Calculated properties

orthorhombic Cs$_2$Pt$_3$NpS$_6$ (space group Fmmm, no. 69); r2SCAN+rVV10; mean electron effective mass: 14.00 electron masses